Crystal & Functional & Remark & Smallest bond length between Hf of the adsorbate and N of the surface [angstrom] & Shortest Hf(adsorbate)–Hf(surface) bond length [angstrom] & Smallest bond length between N of the adsorbate and Hf of the surface [angstrom] & max. Hf-N bond length (adsorbate) [angstrom] & max. C-N bond length (adsorbate) [angstrom] & Internal Hf-C bond length of the adsorbate [angstrom] \\
\hline
Hf(N(CH3)2)3(NH3) adsorbed on Hf/N-terminated HfN(100) & rev-vdW-DF2 & the program warned about an electronic state & 2.17 & 3.10 & 2.29 & 2.41 & 1.47 & 2.66 \\